Mg2SeS [P-4m2], -1% uniaxial strain along [100] by DD-r²SCANH → calculated direct gap Eg,dir 4.694 eV
Pb2CdBeSe4 [P3m1] by r²SCANh → calculated direct gap Eg,dir 1.724 eV